We ran r2SCAN meta-GGA on Hf2Fe5GaB2 in No. 55 and found that its ΔH_f is -0.3 eV/atom.
When TlBiVBr6 in P-31c is calculated with r²SCAN+U+rVV10, the ΔH_f is -1.0 eV/atom.
When NaSnBr3 in Cmc21 is calculated with r²SCAN+rVV10, the ΔH_f is -1.2 eV/atom.
We ran r2SCAN meta-GGA on KGa in No. 62 and found that its ΔH_f is -0.1 eV/atom.
We ran r²SCAN+rVV10 on NbRuTe in No. 166 and found that its ΔH_f is -0.3 eV/atom.
When CeNbO4I in No. 12 is calculated with r2SCAN meta-GGA, the ΔH_f is -2.8 eV/atom.
We ran r²SCAN+U+rVV10 on MgFe2Br8 in C2/m and found that its ΔH_f is -0.9 eV/atom.
When AcCdSi in No. 74 is calculated with r2SCAN meta-GGA, the ΔH_f is -0.6 eV/atom.